Computed values

## rhombohedral BaMg2As2O8 (R-3)
r2SCAN+D4 results
average electron effective mass: 0.45 m_0

## rock-salt InAs (Fm-3m), -3% uniaxial strain along [110]
HISS results
near-Fermi-level density of states (DOS, window half-width ≈ 0.2 eV): 0.430 states/eV per atom
⟨vF⟩: 8.994 10⁵ m/s
σ_uniaxial (tensile > 0): -2.503 GPa